Calculated properties

According to harmonic transition-state theory on r2SCAN+rVV10//rev-vdW-DF2, the dissociation of adsorbed CCCHCHO into adsorbed CHCHCC and O on Rh(100) (remark: the same calculation in rev-vdW-DF2 missed its lab check on barriers) has a log10(k_1/s⁻¹), forward step, T = 200 °C of -0.1, a log10(k_1/s⁻¹), forward step, T = 300 °C of 2.1, a log10(k_1/s⁻¹), forward step, T = 400 °C of 3.7 and a log₁₀(k_−1/s⁻¹), reverse step, per site with θ = 1 for each reacting adsorbate, T = 300 °C of -0.9. According to HSE06-D3(BJ)//r2SCAN+rVV10, the etch step *Ta + *OH + HCl(g) → *Ta-Cl + H2O(g) (HCl turning OH into H2O) on amorphous Ta₂O₅ with an OH coverage of 4.7 nm⁻² (cell area 1.27 nm²) (remark: not checked against measurements; a better way to the gas may need less; one patch of a glass that a learned potential made; the surface is metastable, as it has a lower form) has an E_des(product) of 1.24 eV. At the r2SCAN ΔSCF on r2SCAN+rVV10 geometries level, a Ga atom (in C4H10GaO3; bonded to 2 C, and to O of the surface) of the adsorbed product of the step O-GaEt2* + O3 → O-GaEt(CH2CH2-OOOH)* (earlier: GaEt3 binds at O-H and loses Et as C2H6) on (101) surface of α-cristobalite SiO₂ with a single-silanol density of 4.9 nm⁻² (0.61 nm⁻² coverage) (remark: not checked against measurements; the product may have lower forms) shows a Ga 2p3/2 XPS binding-energy shift referenced to Ga bonded to 3 C in gaseous Ga(C2H5)3 of 0.14 eV, an initial-state part of the Ga 2p3/2 shift (relative to Ga bonded to 3 C in gaseous GaEt3) of 0.58 eV and a final-state (screening) part of the Ga 2p3/2 shift (relative to Ga bonded to 3 C in gaseous GaEt3) of -0.44 eV. According to PBEsol ΔSCF on r2SCAN+rVV10 geometries, a surface Ti atom (bonded to 5 N, and to S of the adsorbate; 0.4 Å above the adsorbate-free surface's top heavy atom) beside adsorbed atomic S on clean TiN(100) slab (0.86 nm⁻² coverage) (remark: its lab check passed, but had no case like this; a bond of the surface opens) has a titanium 2p3/2 core-electron binding energy shift (ΔCEBE) from the same level in the substrate of 0.31 eV. According to ωB97M-V/SMD//B3LYP-D4 with 12 explicit outer waters, the formation of [Sc(C₁₀H₁₂N₂O₈)(H₂O)]⁻ and 6 H₂O from aqueous [Sc(H₂O)₇]³⁺ and C₁₀H₁₂N₂O₈⁴⁻ (ligand, in any protonation state: ethylenediaminetetraacetate) (remark: this method missed its lab check; the method's mean absolute error on like measurements is 2.5 log units; a structure keeps a stray imaginary mode) has a log stability constant (log₁₀ K) at 25 °C of 41.5 and a standard Gibbs energy of reaction (Δ_rG°) at 25 °C of -236.7 kJ mol⁻¹. At the HISS level, N_O defect near the interface between amorphous HfO₂ and the amorphous InGa₃Zn₂O₈ beneath it (2.3 Å into the amorphous InGa3Zn2O8 from interface 1, at a site bonded to 2 Ga + 1 In, Fermi level at the VBM of amorphous InGa3Zn2O8, against N2 molecules and O2 molecules) (remark: one site in one model; includes a wider rearrangement of the stack; not checked against measurements) shows an E_form(q = 0) of 4.13 eV. At the RPBE//rev-vdW-DF2 level, the reaction RuCp2* → Ru(Cp)* + (Cp)* on Ru(10-15) precovered with 11.8 H per nm² (1.69 nm² cell) (remark: it binds differently on the clean surface) shows a change in transition-state energy from the clean surface, with both energies relative to the gas of 1.16 eV. At the optB88-vdW//rev-vdW-DF2 level, the surface reaction Si₂H₆* → SiH₃SiH₂* + H* over CoSi(100) (Co/Si termination) at an iPr-amd coverage of 1.3 per nm² (1.56 nm² cell, iPr-amd: N,N'-diisopropylacetamidinate) (remark: the same calculation in rev-vdW-DF2 missed its lab check on clean surfaces' barriers; the clean surface's cell may differ in width) shows a change in transition-state energy from the clean surface, with both energies relative to the gas of 0.28 eV. At the HSE level, C interstitial defect in the vicinity of the nitrided SiO₂/4H-SiC{0001} polar-face interface (1.8 Å into the amorphous SiO2 from interface 1, the Si face, (0001), of 4H-SiC against nitrided SiO2, bonded to 1 C + 1 H at charge +2, bonded to 1 C + 2 Si at charge -2) (remark: one site in one model; one charge is only metastable; the defect moves or rebonds away from this site; this method missed its lab check) shows a (0/-1) charge transition level above the VBM of 4H-SiC of 3.24 eV, an energy of the 4H-SiC CBM above the 0/-1 transition level of -0.10 eV, an E_t − E_v (0/-1), a-SiO₂ of 5.78 eV and a thermodynamic transition level (0/-1), energy below the conduction band minimum of amorphous SiO₂ of 1.69 eV. According to HSE, a technetium atom occupying a zirconium lattice site in m-ZrO₂ (total magnetic moment 1 μB for q = -2 and 2 μB for q = -3) (remark: the spin is unsure; a lower electronic state was found; one charge is never the lowest (negative U); such values missed their lab check) has an energy released on relaxing charge state -2 from the equilibrium geometry of charge state -3 to its own of 1.78 eV. At the r2SCAN+rVV10 level, the reaction GeH4(g) → GeH3* + H* (dissociative adsorption; GeH3 goes to the In rest atom and H to the In adatom) at an adatom and the nearest rest atom (bare In and bare In) on clean InN(0001)-2×2 with In adatoms (1.30 nm² cell) (remark: its electronic state is in doubt; the path was followed in a higher electronic state; the surface has already gained unpaired spins) shows a ΔZPE‡ (transition state minus adsorbed state) of -0.10 eV and a ΔE_ZPE of adsorption, prior to reaction of 0.00 eV. At the r2SCAN+rVV10 level, a shorted capacitor of polar (Pca21) ZrO2 (001) between W(110) electrodes (8 cation planes thick, bcc W strained to fit the film, abrupt single-domain model, polarization counted from cubic fluorite, with 1/2 O removed for each outermost cation at its top interface, polarized toward the top interface, at the interface that the polarization points away from) (remark: not checked against measurements) shows a d_int (last cation plane of the film to first plane of the electrode) of 2.78 Å, an electrode rumpling (first atomic layer) of 0.23 Å, an areal Bader charge density of the nearer half of the electrode of 2.96 e/nm², a mean Bader charge on the outermost oxygen atoms of the film of -1.26 e and a maximum height of the film's O atoms above its outermost cation plane of 1.38 Å. At the DD-r2SCAN level, an aluminum monovacancy paired with a chlorine atom occupying an oxygen lattice site in corundum (Al₂O₃) (most stable configuration of each charge state) (remark: not checked against measurements) shows a charge-state -2 relaxation volume, Fermi level pinned to the valence band edge of 11.1 Å^3, a charge-state -2 relaxation volume, Fermi level pinned to the conduction band edge of -5.0 Å^3, a biaxial strain coefficient of the formation energy ((001) plane, tensile strain positive) in charge state -2, Fermi energy at the valence-band maximum of -436 meV/%, a minimum ∂E_form/∂ε over orientations, uniaxial tension along [100] with lateral relaxation, charge state -2, Fermi level at E_v of -196 meV/% and a max. dE_f/dε over orientations (uniaxial stress ∥ [100], tensile ε > 0, q = -2, E_F = E_VBM) of -73 meV/%. According to ωB97M-V/C-PCM//B3LYP-D4, the aqueous cleavage of the Si-O bond of Si((CH2)3NH2)(OH)2-OSiH3 (a cluster model of a low-k film or a silane's monolayer) by water (helped by H3PO4) (3 further explicit waters, etchant at 1 mol/L, associative path) (remark: this method missed its lab check; in ωB97M-V/SMD it lies below a neighboring minimum, so is no barrier from that side) has a G_rel of the Si–O bond-forming, H-transfer transition state TS1 (25 °C, zero at separated reactants) of 35.5 kJ mol⁻¹. According to transition-state theory on HSE06-D3(BJ)//r2SCAN+rVV10 with a CCSD(T) cluster correction, the etch step (*Ge)(*GeH)2Ge• + CH3F(g) → (*Ge)(*GeH)2GeF + CH3(g) (the dangling bond taking F from CH3F) on Ge(110):H (1 H per top Ge) (in-plane cell area of 1.36 nm²) (remark: this method missed its lab check on barriers; semilocal DFT tends to lower or remove radicals' barriers) has a log10 of the reaction rate per free site in s⁻¹ from the gas phase at 1 Torr and 25 °C of -16.1, a log10 of the reaction rate per free site in s⁻¹ from the gas phase at 1 Torr and 250 °C of -7.5, a log10 of the reaction rate per free site in s⁻¹ from the gas phase at 1 Torr and 600 °C of -2.7, a log10 k (k in s⁻¹, reaction from the adsorbed state, 25 °C) of -9.2 and a log10 k (k in s⁻¹, reaction from the adsorbed state, 250 °C) of 0.1. According to r2SCAN ΔSCF on r2SCAN+rVV10 geometries, an F atom (bonded to Mo, and to Hf of the surface; accepting an H bond from O; F-Mo 2.01 Å, F-surface Hf 2.40 Å) of intact adsorbed MoF6 on hydroxylated monoclinic HfO2(-111), with 2.3 terminal OH, 2.3 bridging OH and 2.3 H2O per nm² (coverage 0.76 per nm²) (remark: its lab check passed, but had no case like this; a bond of the surface opens) has a F 1s binding energy (referenced to the vacuum level of the adsorbate-free surface, calibrated to one measured line) of 690.06 eV.